Simulation summary

SrMg2UN4 [I-42m, no. 121] by DFT (r2SCAN) -> total magnetic moment per atom 0.0 μB/atom
pyrite-type RhSe2 [Pa-3, no. 205], (100)-oriented surface by DFT (r2SCAN) -> γ_surf 0.4 J/m2
Ho6WO12 [R-3, no. 148] by hybrid DFT (HSE06) (remark: 4f levels left out) -> calculated lowest direct bandgap 4.51 eV, calculated electronic band gap Eg with SOC included 4.33 eV
La2Y2Rh3 [I2_13, no. 199] by DFT (r2SCAN) -> volume 24 Å³/atom